r²SCAN run on germanium in Fd-3m, cubic, Al_Ge at a Lomer edge dislocation, Burgers vector 1/2⟨110⟩, line along ⟨110⟩, glide plane (001), core structure: 5/7 ring, one defect per 16.1 Å of line (remark: this method missed its lab check in Si; the clean dislocation would itself be charged; the crystal between the cell's cores is strongly sheared) finished: binding energy to the dislocation in charge state -1 (positive = attractive) = 0.59 eV
HSE06 on r2SCAN geometries run on gallium arsenide in F-43m, cubic, Ge on As's site at the Ga core of the perfect 60° dislocation, Burgers vector 1/2⟨110⟩, line along ⟨110⟩, glide plane (111), core structure: glide set, with a 5/7 ring and a single period, one defect per 16.0 Å of line (remark: the same calculation in r2SCAN missed its lab check in Si; includes the potential of a charged line, which depends on the cell) finished: binding energy to the dislocation (positive = attractive) at a Fermi level 0.17 eV above the VBM = 0.53 eV, binding energy to the dislocation (positive = attractive) at a Fermi level 1.08 eV above the VBM = 0.53 eV
HSE06 on r2SCAN geometries run on silicon in Fd-3m, cubic, interstitial Si at the perfect screw dislocation, Burgers vector 1/2⟨110⟩, line along ⟨110⟩, core structure: glide set, reconstructed with a double period, one defect per 15.4 Å of line (remark: the same calculation in r2SCAN missed its lab check; may include the metastable core's own relaxation; the clean core has a lower form) finished: binding energy to the dislocation (positive = attractive) at a Fermi level 0.22 eV above the VBM = 1.77 eV, binding energy to the dislocation (positive = attractive) at a Fermi level 0.95 eV above the VBM = 2.93 eV
HSE06 on r2SCAN geometries run on indium phosphide in F-43m, cubic, Ni dopant on the In sublattice at the P-core Lomer dislocation (pure edge), Burgers vector 1/2⟨110⟩, line along ⟨110⟩, glide plane (001), core structure: 5/7 ring, one defect per 16.7 Å of line (remark: the same calculation in r2SCAN missed its lab check in Si; the crystal between the cell's cores is strongly sheared) finished: binding energy to the dislocation in charge state 0 (positive = attractive) = 0.79 eV
HSE06 on r2SCAN geometries run on SiC in P63mc, Cu on Si's site at the Si core of the basal 90° Shockley partial, 4H polytype, Burgers vector 1/3⟨1-100⟩, line along ⟨11-20⟩, glide plane (0001), core structure: glide set, with the single-period reconstruction, one defect per 12.3 Å of line (remark: the same calculation in r2SCAN missed its lab check in Si) finished: binding energy to the dislocation (positive = attractive) at a Fermi level 0.76 eV above the VBM = 3.60 eV, binding energy to the dislocation (positive = attractive) at a Fermi level 2.61 eV above the VBM = 2.19 eV
HSE06 on r2SCAN geometries run on GaN in P63mc, Ti on Ga's site at the threading mixed (a+c) dislocation, Burgers vector 1/3⟨11-23⟩, line along [0001], glide plane (1-100), lowest core structure found, one defect per 10.4 Å of line (remark: the same calculation in r2SCAN missed its lab check in Si; may not be converged with the cell's size; the clean core glided as it trapped holes) finished: binding energy to the dislocation (positive = attractive) at a Fermi level 1 eV above the VBM = 1.00 eV, binding energy to the dislocation (positive = attractive) at a Fermi level 2.79 eV above the VBM = 1.78 eV
r²SCAN run on aluminum nitride in P6_3mc, hexagonal, Se substituting for N at a mixed (a+c) threading dislocation, Burgers vector 1/3⟨11-23⟩, line along [0001], glide plane (1-100), lowest core structure found, one defect per 10.0 Å of line (remark: this method missed its lab check in Si; the core shifts or is rebuilt, so it depends on the defects' spacing; may not be converged with the cell's size) finished: dislocation binding energy with the Fermi level at the middle of the band gap, positive if attractive, defect charge +1 in the bulk and 0 at the dislocation core = 3.58 eV, binding energy to the dislocation in charge state +1 (positive = attractive) = 3.14 eV, binding energy to the dislocation in charge state 0 (positive = attractive) = 5.72 eV
r²SCAN run on gallium antimonide in F-43m, cubic, Mg_Ga substitutional defect at a 90° Shockley partial with Ga core, Burgers vector 1/6⟨112⟩, line along ⟨110⟩, glide plane (111), core structure: glide set, with the double-period reconstruction, one defect per 17.3 Å of line (remark: this method missed its lab check in Si; includes the potential of a charged line, which depends on the cell) finished: binding energy to the dislocation (positive = attractive) at a Fermi level 0.07 eV above the VBM = 0.25 eV, binding energy to the dislocation (positive = attractive) at a Fermi level 0.37 eV above the VBM = 0.21 eV